First-principles data

the reaction Al(C2H5)3Cl* → Al(C2H5)3* + Cl* on Al/Ni-terminated NiAl(110) was studied in RPBE//rev-vdW-DF2 (remark: only an estimate, as no saddle converged), where its activation barrier from the adsorbed reactant equals 0.43 eV.